With r²SCAN, we obtain for Al0.75Sc0.25N (wurtzite), Mg content 8.33% and Zr content 8.33% of cation sites (stress-free, Al28Sc12Zr4Mg4N48 SQS supercell, one configuration) (remark: not checked against measurements) a lattice parameter a of 3.303 Å and a unit-cell edge c of 5.017 Å.

Calculations on a Zn atom (neighbours O at 1.91, 2.02, 2.06, 2.19 and 2.41 Å; nearest metal Ga at 2.79 Å) in amorphous InGaZnO4 of low density (5.53 g/cm³) (defect-free, quenched sample 1) with LAK ΔSCF on r²SCAN geometries (remark: not checked against measurements; a learned potential made the glass) yield a ΔBE(Zn 2p) relative to the Zn mean in the defect-free film of 0.22 eV.

Calculations on the gas-phase dissociation HfCl3(OEt)⁺ → HfCl2(OEt)⁺ + Cl with ωB97M-V//ωB97X-D3(BJ) (remark: not checked against measurements) yield a dissociation energy D_0 of 2.02 eV.

With optB88-vdW//rev-vdW-DF2, we obtain for decomposition of adsorbed CH3C to adsorbed CH3 and adsorbed atomic carbon on Al-terminated Al3Ta(110) (remark: not checked against measurements) a reaction energy with each species adsorbed separately of 0.80 eV.

Calculations on the decomposition of the HI adsorbate to H and I adatoms on mixed Al/Co-terminated CoAl(110) with harmonic transition-state theory on r²SCAN+rVV10//rev-vdW-DF2 (remark: the same calculation in rev-vdW-DF2 missed its lab check on barriers; the saddle is mainly another motion than the bond's breaking; the slab's lower magnetic state isn't used) yield a log10 k_fwd (s⁻¹) at 200 °C of 12.2, a log10 k_fwd (s⁻¹) at 300 °C of 12.2, a log10 k_fwd (s⁻¹) at 400 °C of 12.3, a log10 of the reverse rate coefficient in s⁻¹ per surface site at 300 °C, for unit coverages of the reacting species of -9.0 and a log10 γ at 300 °C, γ = reaction probability per gas-surface collision of 0.0.

With scalar-relativistic MP2, we obtain for an isolated pair of neutral P and Rb atoms (lowest electronic state found, relative to the separate atoms) (remark: not checked against measurements) an interatomic potential at 0.5 Å of 1134.0 eV, an interatomic potential at 0.6 Å of 637.6 eV, an interatomic potential at 0.7 Å of 389.6 eV, an interatomic potential at 0.8 Å of 256.0 eV, an interatomic potential at 0.9 Å of 175.0 eV and an interatomic potential at 1 Å of 119.0 eV.

Calculations on a full inhibitor layer of ethanol (bound by EtOH + OH* → C2H5O* + H2O) on native copper oxide modeled as Cu2O(100) with 5.6 bridging OH nm⁻² (5.6 molecules per nm² in a 1.43 nm² surface cell) with r²SCAN+rVV10 yield a maximum pinhole diameter after loss of the most weakly bound molecule of 3.1 Å, a surface coverage θ from the molecules' van der Waals radii of 0.93, a largest gap diameter of 0.6 Å and an average elevation of the molecules' outermost atoms above the surface of 2.8 Å.

With HSE06 on r²SCAN geometries, we obtain for an In atom (neighbours O at 2.06, 2.11, 2.15, 2.20, 2.23 and 2.43 Å; nearest metal In at 3.30 Å; 4.75 Å from the defect) at an O vacancy (charge +1; the missing O was bonded to 2 In and 1 Ga; nearest metals Ga at 1.7 Å, In at 1.9 Å, In at 2.7 Å, Ga at 3.1 Å and Ga at 3.3 Å) in a-InGaO (In:Ga = 1:1) (remark: a learned potential made the glass; this form is never the stable one in HSE06) a s-orbital spin population in the atom's PAW sphere of 0.001 electrons, a np↑ − np↓ within the atomic PAW sphere of 0.001 electrons and a d spin density integrated over the atom's PAW sphere of 0.000 electrons.

Calculations on Cl atom loss from the rearranged gas-phase ZnCl(OAc)⁺ ion to give Zn(OAc)⁺ with ωB97M-V//ωB97X-D3(BJ) (remark: not checked against measurements) yield a dissociation energy D_0 of 2.11 eV.

Calculations on the surface step Al(C2H5)3Cl* + ScCl2* → Al(C2H5)2Cl* + Sc(C2H5)Cl2* on the Al/Sc-terminated (111) face of Al3Sc with harmonic transition-state theory on RPBE//rev-vdW-DF2 (remark: the saddle is only one stage's, and another may be higher; DFT didn't follow the whole path) yield a log10 of the forward reaction rate per site in s⁻¹ at unit coverages and 200 °C of 9.5, a log10 of the forward reaction rate per site in s⁻¹ at unit coverages and 300 °C of 10.0, a log10 of the forward reaction rate per site in s⁻¹ at unit coverages and 400 °C of 10.4 and a log10 of the reverse rate coefficient in s⁻¹ per surface site at 300 °C, for unit coverages of the reacting species of 5.1.

With HSE06, we obtain for the (H_{i} + C_{i}) complex in 4H-SiC (4H polytype, charge 0, spin 1/2, about Cs symmetry, nucleus: Si with 4 C at 1.81 to 1.89 Å, 2.59 Å from the atom with the most spin, mean of 2 alike) (remark: the isotropic part lacks core polarization) a ²⁹Si principal hyperfine coupling constant (smallest in magnitude) of -78.7 MHz, a ²⁹Si principal hyperfine coupling constant (intermediate in magnitude) of -79.7 MHz and a ²⁹Si principal hyperfine coupling constant of largest magnitude of -101 MHz.

With RPBE ΔSCF on r²SCAN+rVV10 geometries, we obtain for an N atom (bonded to 3 C, and to Ru of the surface) of intact adsorbed NMe3 on bare Ru(0001) (coverage 0.99 per nm²) (remark: its lab check passed, but had no case like this) a BE(N 1s) relative to the Fermi edge with single-line experimental calibration of 400.16 eV.

Calculations on monoclinic (P21/c) Hf0.75Zr0.25O2 with uncompensated vacancies on 1.56% of the O sites (stress-free, one quasi-random Hf24Zr8O63 cell) with PBEsol (remark: not checked against measurements) yield a calculated Eg (counting any defect levels) of 1.4 eV.

Calculations on the reaction [C2H2N3]* + Mo(CO)6 → [C2H2N3]Mo(CO)5* + CO at a full inhibitor layer of 1,2,4-triazole (bound by triazole + OH* → C2H2N3* + H2O; 3.4 per nm²), less one molecule per cell, on non-crystalline SiO2 with 4.1 surface OH groups per square nanometer (1.45 nm² surface unit cell, gas-phase pressure of 10 Pa) with transition-state theory on r²SCAN+rVV10 (remark: not checked against measurements; one patch of a glass that a learned potential made; the slab has a lower form; with estimated vibrations) yield an Arrhenius activation energy of the gaseous product's desorption step, 250 °C of 0.23 eV, a log10 of the product desorption prefactor in s⁻¹ (250 °C) of 13.5 and a log10(k_des/s⁻¹) of the gaseous product at 250 °C of 11.3.

Calculations on the aqueous cleavage of the Si-Si bond of Si(SiH3)(PH2)(OH)-SiH3 (a cluster model of silicon with phosphorus) by OH⁻ (3 additional explicit water molecules, 1 M etchant, associative mechanism) with ωB97M-V/SMD//B3LYP-D4 (remark: this method missed its lab check) yield a relative electronic energy of the product complex (separated reactants set to zero) of -166.2 kJ mol⁻¹.

With PBEsol + Boltzmann transport with a constant mean free path, we obtain for hexagonal SnNbS2 (No. 194) (r2SCAN-relaxed structure) (remark: the same calculation in r2SCAN missed its lab check; the mean Hall coefficient's sign depends on the scattering that is assumed; so anisotropic that a polycrystal's value can lie far from the mean) a 295 K Hall concentration (unsigned, from the mean Hall coefficient) of 6.99 ×10²² cm⁻³ and a carrier Hall mobility normalised to a mean free path of 1 nm at 295 K of 0.351 cm² V⁻¹ s⁻¹.

With HSE06, we obtain for Ga_{Al} in α-Al2O3 (No. 167) (charge +1, spin 1/2, about C1 symmetry, nucleus: O with 3 Al at 1.87 to 1.95 Å and 1 Ga at 2.04 Å, 2.67 Å from the atom with the most spin) a ¹⁷O isotropic hyperfine coupling constant of -1.61 MHz, a ¹⁷O anisotropic HFCC A_aniso (A∥ = A_iso + 2A_aniso) of -4.27 MHz, a ¹⁷O quadrupole coupling constant of 2.50 MHz, an asymmetry parameter η of 0.52, an atomic spin population (Voronoi partitioning) of 0.022 electrons and a Np↑ − Np↓ in the atom's PAW sphere of 0.020 electrons.

Calculations on gaseous LuCl⁻ (anion of: lutetium monochloride) with ωB97M-V//ωB97X-D3(BJ) (remark: more diffuse functions might bind the anion more) yield a GS spin multiplicity of 2.

With RPBE//rev-vdW-DF2, we obtain for C2H4 on Co/Si-terminated CoSi(100) with 15.4 preadsorbed Si atoms per nm² (slab area 1.17 × 10⁻¹⁴ cm² per cell) (remark: the same calculation in rev-vdW-DF2 missed its lab check on clean surfaces; the surface itself rearranges) an E_ads (negative if bound) of -1.19 eV and a ΔE_ads relative to the clean surface (positive = weaker adsorption) of -0.50 eV.

With PBE0-D3(BJ)//ωB97X-D3(BJ), we obtain for the gas-phase dissociative ionization e⁻ + AlPhCl2 → AlPhCl + Cl⁺ + 2 e⁻ (remark: not checked against measurements) a 0 K thermochemical limit for the reaction of 17.97 eV.

With optB88-vdW//rev-vdW-DF2, we obtain for *CoCl2 + *H → *CoCl + *HCl on the mixed Co/Si-terminated CoSi2(110) surface (remark: the same calculation in rev-vdW-DF2 missed its lab check) an activation energy Ea (reference: reactants adsorbed separately) of 1.64 eV.

Calculations on N_O in amorphous In-Ga-Zn-O (In:Ga:Zn = 1:4:1) (averaged over sites, Fermi level at EC, chemical potentials from ½N2 and ½O2) with DD-PBE0 (remark: a learned potential made the glass; not checked against measurements, and a related check on crystals missed; a single hole may be bound too weakly) yield an E^f (q = 0) of 4.65 eV.

Calculations on Mn_{Ta} in hexagonal TaSi2 (No. 180) (chemical-potential range limited by precipitation of the pure elements or by vacancies forming spontaneously, without other compounds as competing phases) with RPBE on r²SCAN geometries (remark: not checked against measurements) yield a defect formation energy of dissolved Mn, Ta-rich chemical potentials, bulk Mn reference of 1.25 eV and a defect formation energy of dissolved Mn, Si-rich chemical potentials, bulk Mn reference of -0.08 eV.

Calculations on orthorhombic LaPtSi2 (No. 63) (r²SCAN geometry, c < a < b setting) with r²SCAN with spin–orbit coupling yield a ρ₀λ product along a (constant mean free path approximation) of 15.1 ×10⁻¹⁶ Ω m², a ρ₀λ product along b (constant mean free path approximation) of 32.9 ×10⁻¹⁶ Ω m², a (ρ₀λ)_c, constant mean free path of 15.1 ×10⁻¹⁶ Ω m² and a resistivity-mean free path product ρλ in the constant-λ approximation (from the orientationally averaged conductivity) of 18.4 ×10⁻¹⁶ Ω m².